Computed values

Crystal	System	Method	Remark	Peak total electron-impact ionization cross section [Å²]	Electron energy at the peak of the ionization cross section [eV]
gaseous MoO(NMe2)	name: (dimethylamido)oxomolybdenum	binary-encounter-Bethe (BEB) theory on Hartree-Fock orbitals with an ωB97M-V threshold	not checked against measurements; Hartree-Fock's electronic state may differ from DFT's	13.4	79